| crystal | symmetry | system | method | remark | result | experimental value |
|---|---|---|---|---|---|---|
| cubic Ga4AsP3 | P-43m, No. 215 | arsenic-site germanium (Ge_As), sublattice concentration 1/4 | GGA-PBE | - | calculated widest gap in the density of states around EF 1.193 eV; calculated HOMO-LUMO energy gap ΔEHL 0.000 eV | GaP0.75As0.25 (alloy, F-43m): band gap 2.12 eV (300 K, indirect, single-crystal epitaxial film, optical measurement) |
| trigonal ZrSiC2 | P3m1, No. 156 | - | HSE06@PBE | - | calculated widest gap in the density of states around EF 1.514 eV; calculated HOMO-LUMO energy gap ΔEHL 1.514 eV | - |
| rhombohedral Mg2TiGeO6 | R3, No. 146 | - | HSE | - | calculated widest gap in the density of states around EF 4.885 eV; calculated HOMO-LUMO energy gap ΔEHL 4.885 eV | - |
| rhombohedral BiFeO3 | R3c | neutral O vacancy, 40-atom cell | optB88-vdW | - | calculated widest gap in the density of states around EF 0.388 eV; calculated HOMO-LUMO energy gap ΔEHL 0.388 eV | - |
| trigonal MgSiN2 | P3m1, No. 156 | nitrogen-site carbon (C_N) (4-fold site), sublattice concentration 1/18 | HSE | doubtful | calculated widest gap in the density of states around EF 0.898 eV | undoped MgSiN2 (Pna21): band gap 5.6 eV (X-ray emission and absorption) |
| triclinic Ga2Al2PAs3 | P1, No. 1 | - | PBE+D3 | - | calculated widest gap in the density of states around EF 0.909 eV; calculated HOMO-LUMO energy gap ΔEHL 0.909 eV | - |
| schiavinatoite (BNbO4) | - | - | DFT-LDA | - | calculated widest gap in the density of states around EF 2.679 eV; calculated HOMO-LUMO energy gap ΔEHL 2.679 eV | - |
| Hf3S4Se2 | - | sulfur-site bromine (Br_S) (site 1 of 2) in a sheet, 25% Br doping | GGA-PBEsol | - | calculated widest gap in the density of states around EF 0.738 eV; calculated HOMO-LUMO energy gap ΔEHL 0.000 eV | - |